Calculated properties

Task: estimate the vdW-DF3-opt2 result for In4C2SSe (I-4).
Answer: formation energy 0.15 eV/atom

Q: What does r²SCAN+rVV10 give for SnCo8 (I4/mmm)?
A: The formation energy is 0.06 eV/atom.

Q: What does r2SCAN give for CdZn4O5 (C2/m)?
A: The formation energy is -1.44 eV/atom.

Q: What does PBEsol give for MgAg2SiTe4 (I-42m)?
A: The formation energy is -0.22 eV/atom.

Q: What does PET-OMAD-S+D3(BJ) (machine-learned potential) give for ZrCu2Se3 (C2/m)?
A: The formation energy is -0.71 eV/atom.

Q: What does PBEsol give for W2Zr3 (I4/mmm)?
A: The formation energy is 0.18 eV/atom.

Q: What does optB86b-vdW give for In2Ga3As4Sb (Cm) (remark: doubtful: it includes the strain energy of another functional's geometry)?
A: The formation energy is -0.21 eV/atom.

Task: estimate the PBEsol+D3(BJ) result for CdRb2O2 (I4/mmm) (remark: doubtful: it includes the strain energy of another functional's geometry).
Answer: formation energy -1.14 eV/atom

Q: What does MS-PBEl give for Y4CSeS2 (P2/m)?
A: The formation energy is -1.66 eV/atom.

Task: estimate the LDA result for SiPtO4 (I41md).
Answer: formation energy -1.93 eV/atom

Q: What does BEEF-vdW give for LiSe5S3 (P1)?
A: The formation energy is -0.10 eV/atom.

Task: estimate the PET-MAD-S 1.6 (machine-learned potential) result for GaPt2Zr (P63/mmc).
Answer: formation energy -1.10 eV/atom

Task: estimate the WC result for Na3SeO4F (P-43m).
Answer: formation energy -1.64 eV/atom

Task: estimate the PBEsol result for Ge3Si2 (R-3m).
Answer: formation energy 0.02 eV/atom

Task: estimate the HSE06 result for rhombohedral lanthanum gallate (R-3c).
Answer: formation energy -2.80 eV/atom

Q: What does WC give for Lu4CS3 (I4/mmm) (remark: doubtful: it includes the strain energy of another functional's geometry)?
A: The formation energy is -1.77 eV/atom.

Q: What does PET-MAD-S 1.6 (machine-learned potential) give for HfNbCSn (P-6m2)?
A: The formation energy is -0.69 eV/atom.

Task: estimate the r2SCAN result for Ca2MgF6 (P-31m).
Answer: formation energy -3.97 eV/atom

Task: estimate the r2SCAN result for InLa3Mg2 (Cmmm).
Answer: formation energy -0.31 eV/atom

Q: What does PBEsol give for SrCaSn4Se6 (C2/m)?
A: The formation energy is -0.96 eV/atom.

Q: What does LAK give for InBa2PO6 (Fm-3m)?
A: The formation energy is -2.47 eV/atom.

Task: estimate the MACE-MPA-0 (machine-learned potential) result for Ti3VAl2C2 (P3m1).
Answer: formation energy -0.69 eV/atom

Q: What does PBEsol give for NbLaMg2O6 (I4/m)?
A: The formation energy is -2.47 eV/atom.

Task: estimate the GAM result for Sn2TiZr2Hf3 (Fmmm).
Answer: formation energy -0.28 eV/atom